{"formula": "CdO (cadmium(II) oxide)", "sg": "P4_2/mmc, no. 131", "xc": "r²SCAN+rVV10", "density of states within about 0.2 eV of the Fermi level [states/eV per atom]": 0.091}